Computed values

crystal & system & method & remark & energy stored in the relaxed damage [eV] \\
\hline
Sb$_2$Te$_3$ & Sb PKA, tetradymite structure, PKA bonded to 6 Te, 140-atom supercell at 0 K, r2SCAN+rVV10 lattice, recoil about 3° off a bond axis, pointing away from that neighbour, 3° from the nearest bond direction, 127° from the c axis, impact parameter 0.2 Å with the Te atom 3.2 Å ahead, single trajectory at 22.6 eV recoil energy & PBEsol on r2SCAN geometries & not checked against measurements & 2.55 \\